First-principles data

* Si(100)-(2×1), with one Cl on each dimer atom, one impact of a neutral 5 eV H atom, incident along the normal, on a line that passes 1.91 Å from Si 1.2 Å below the top and 0.14 Å from Si 2.5 Å below the top, slab at 0 K, depths below the host's highest atom, negative above it: r2SCAN molecular dynamics (remark: one trajectory, not a mean) potential energy change ΔV at 40.2 fs along the trajectory 0.56 eV, potential energy change ΔV at 80.5 fs along the trajectory 0.51 eV
* uncovered Pt(111) substrate, one impact of a neutral 4 eV Xe atom, incident at 45° from the normal, on a line that passes 0.97 Å from Pt at the top and 1.34 Å from Pt at the top, slab at 0 K, depths below the host's highest atom, negative above it: r2SCAN molecular dynamics (remark: one trajectory, not a mean) potential energy change ΔV at 166.8 fs along the trajectory 1.56 eV, potential energy change ΔV at 172.8 fs along the trajectory 1.52 eV, potential energy change ΔV at 244.8 fs along the trajectory 0.93 eV, potential energy change ΔV at 280.8 fs along the trajectory 0.91 eV, potential energy change ΔV at 316.8 fs along the trajectory 0.73 eV, potential energy change ΔV at 388.8 fs along the trajectory 0.41 eV